DFT results

| Compound | Space group | Case | Theory | Remark | Result |
|---|---|---|---|---|---|
| NiTe7O15 | P1 | - | r2SCAN+rVV10 | - | average volume per atom 15 Å³/atom |
| ZrN2O5 | C2/m | - | r2SCAN+rVV10 | - | average volume per atom 14 Å³/atom |
| Li15PdTe8 | F-43m | double counting: fixed, bands: r2scan, kelvin: 600 | r2SCAN+DMFT at 600 K with a fixed double counting, paramagnetic | - | paramagnetic DMFT band gap 0.0 eV; maximum persistent local moment μ_loc (one Cartesian component, paramagnetic DMFT) 0.50 μB; largest instantaneous local magnetic moment along one axis from DMFT 0.80 μB |
| Sr3AuPO2 | P3m1 | - | r²SCAN | - | average volume per atom 22 Å³/atom |
| Sr3TaO5 | P-3 | - | r²SCAN | - | ΔEf -3.0 eV/atom |
| Rb4Pd2O(AsO4)2 (100) | P42/m | - | r2SCAN+rVV10 | - | VBM depth below vacuum 3.4 eV |
| NbO(PO4) | P-4m2 | (211) surface | r²SCAN | - | surface energy γ 1.4 J m-2 |
| MgTi2Se4 | Fd-3m | - | r²SCAN | - | shear elastic modulus 23 GPa; modulus of elasticity 62 GPa |
| RbTlFeCrVO5(PO4) | Pnma | - | r2SCAN+U | - | ΔEf -2.2 eV/atom |
| Mn5Al8 | I-43m | - | r²SCAN | - | bulk modulus K 105 GPa |
| Ba2Nd2Cu2Ti2O11 | P4/mmm | - | HSE06 | 4f levels left out | theoretical direct band gap 3.35 eV |
| Al2MoO5 | P-1 | - | r²SCAN | - | volumetric mass density 4.63 g/cm3; energy relative to competing phases 87 meV atom⁻¹; cohesion energy 6.15 eV/atom |
| CdAlGeAs3 | C2 | - | r2SCAN+rVV10 | - | average volume per atom 24 Å³/atom |
| Fe2Al7Si2 | P21/c | - | r²SCAN | - | volumetric mass density 3.78 g/cm3; energy relative to competing phases 35 meV atom⁻¹; cohesion energy 4.13 eV/atom; DOS at the Fermi level 0.24 per eV per atom |
| TiRuO4 | I41md | - | HSE06 | - | theoretical direct band gap 1.83 eV |
| NiMo3Te4 | P-1 | double counting: fixed, bands: r2scan, kelvin: 600 | r2SCAN+DMFT at 600 K with a fixed double counting | - | percentage of magnetic-ion-derived states at the poorer edge of the DMFT gap Eg, reported as 0 if Eg is zero or set by a wide band 0.00 % |